Calculated properties

We ran MACE-MPA-0 (machine-learned potential) on MgHgSn2P4 in I-4 and found that its K0 is 66 GPa.